Calculated properties

Formula	Case	Functional	Remark	Barrier height for migration [eV]
bixbyite indium(III) oxide	Geᵢ migration, path: the lowest for long-range travel, charge +2	r2SCAN	not checked against measurements	0.95